Simulation summary

DFT-PBEsol predicts that NbMo2CN2 (Amm2) has an electrical resistivity at 300 K of 14.3 μΩ-cm.
HISS+SOC predicts that ordered Mg0.5Zn1.5Pd (P6/mmm) has a computed bandgap energy of 0.00 eV.